Computed values

With HSE06//r2SCAN+rVV10, we obtain for hydroxylated monoclinic ZrO2(001), with 7.5 bridging OH per nm² (remark: a thin slab's edges, which may be those of its other face) a valence band edge position vs. vacuum of -7.85 eV and a vacuum-aligned conduction band minimum of -2.32 eV.

With rev-vdW-DF2, we obtain for free-standing monolayer BiOCl (remark: such values missed their lab check) a valence band edge position relative to vacuum of -7.66 eV.

With r2SCAN+rVV10, we obtain for Si0.5Ge0.5(100)-(2×1), with one H on each dimer atom (remark: one random arrangement of the alloy; a thin slab's edges, which may be those of its other face) a valence band edge position vs. vacuum of -5.02 eV and a vacuum-aligned conduction band minimum of -3.58 eV.

Calculations on chlorinated monoclinic HfO2(-111), with 2.3 terminal Cl and 6.9 bridging Cl per nm² with HSE06//r2SCAN+rVV10 (remark: a thin slab's edges, which may be those of its other face) yield a valence band edge position vs. vacuum of -8.45 eV and a vacuum-aligned conduction band minimum of -4.04 eV.

Calculations on bare β-Ga2O3(010) with HSE06//r2SCAN+rVV10 (remark: the surface is metastable, as it has a lower form; a thin slab's edges, which may be those of its other face) yield a valence band edge position vs. vacuum of -7.19 eV and a vacuum-aligned conduction band minimum of -4.08 eV.

Calculations on free-standing monolayer 1T-HfSe2 with r2SCAN+rVV10 with spin–orbit coupling (remark: such values missed their lab check) yield a valence band edge position relative to vacuum of -5.71 eV.

Calculations on free-standing monolayer GaSe with r2SCAN+rVV10 (remark: such values missed their lab check) yield a valence band edge position relative to vacuum of -6.08 eV.

Calculations on free-standing monolayer 2H-MoTe2 with rev-vdW-DF2 (remark: such values missed their lab check) yield a valence band edge position relative to vacuum of -5.08 eV.

Calculations on free-standing monolayer 1T-ZrS2 with r2SCAN+rVV10 with spin–orbit coupling (remark: such values missed their lab check) yield a valence band edge position relative to vacuum of -6.76 eV.

With r2SCAN+rVV10, we obtain for bare bixbyite Y2O3(111) (remark: a thin slab's edges, which may be those of its other face) a valence band edge position vs. vacuum of -5.70 eV and a vacuum-aligned conduction band minimum of -2.19 eV.

Calculations on free-standing monolayer InSe with rev-vdW-DF2 (remark: such values missed their lab check) yield a valence band edge position relative to vacuum of -6.16 eV.

With rev-vdW-DF2, we obtain for free-standing monolayer PdSe2 (pentagonal) (remark: such values missed their lab check) a valence band edge position relative to vacuum of -5.60 eV.

Calculations on free-standing monolayer 2H-WSe2 with rev-vdW-DF2 (remark: such values missed their lab check) yield a valence band edge position relative to vacuum of -5.31 eV.

With r2SCAN+rVV10, we obtain for bare zinc-blende ZnS(110) (remark: a thin slab's edges, which may be those of its other face) a valence band edge position vs. vacuum of -6.30 eV and a vacuum-aligned conduction band minimum of -3.37 eV.

Calculations on free-standing monolayer WS2 (2H) under 4% biaxial tension with dielectric-dependent range-separated hybrid r2SCAN (remark: such values missed their lab check) yield a valence band edge position relative to vacuum of -6.17 eV.

With rev-vdW-DF2, we obtain for free-standing monolayer 1T-PtSe2 (remark: such values missed their lab check) a valence band edge position relative to vacuum of -5.86 eV.